amorphous indium-zinc oxide (2:1 In:Zn), In atom (bonded to 5 O; to 6 O without the defect; 2.04 Å from the defect) at an O vacancy (charge +2; the missing O was bonded to 3 In; nearest metals In at 2.0 Å, In at 2.0 Å, In at 2.2 Å, In at 3.4 Å and In at 3.4 Å)
functional: HSE06 on r2SCAN geometries
remark: such values missed their lab check, which had only other elements; a learned potential made the glass
quadrupole coupling constant C_Q of ¹¹⁵In: -123 MHz

CdS (P63mc), wurtzite structure, in tension along [0001], other stresses relaxed
functional: r2SCAN meta-GGA
remark: on a k-mesh that may miss the band edges
theoretical Eg at 12.5% strain in tension: 0.94 eV
theoretical Eg at 15% strain in tension: 0.82 eV
theoretical Eg at 16.9% strain in tension: 0.77 eV
theoretical Eg at 17.5% strain in tension: 0.78 eV
theoretical Eg at 18.1% strain in tension: 0.79 eV
theoretical Eg at 18.8% strain in tension: 0.82 eV

(10-10) face of AlN with all outermost Al singly OH-terminated and all outermost N singly H-terminated, reaction O-H* + AlMe3 → O-AlMe2* + CH4 (first ligand exchange), 0.93 nm² cell
functional: RPBE//r2SCAN+rVV10
remark: r2SCAN+rVV10 missed its lab check on barriers
barrier height ΔE‡ referenced to the adsorbed reactant state: 0.59 eV
TS energy relative to isolated reactants: 0.33 eV
reverse activation energy relative to the adsorbed products: 2.34 eV

gas-phase reaction MoOCl4 + SiH3OSiOSiH3 → MoO(SiCl(OSiH3)2)Cl3, second reactant: a molecular model of a twofold Si, which is a silylene; surface modeled: silica
functional: transition-state theory with Eckart tunneling on ωB97M-V//ωB97X-D3(BJ)
remark: not checked against measurements; overstated, as the saddle lies below the reactants
log10 of the per-collision reaction probability at 100 °C in the high-pressure limit: 0.0
log10 of the per-collision reaction probability at 200 °C in the high-pressure limit: -0.3
log10 of the per-collision reaction probability at 300 °C in the high-pressure limit: -1.0
log10 of the per-collision reaction probability at 400 °C in the high-pressure limit: -1.7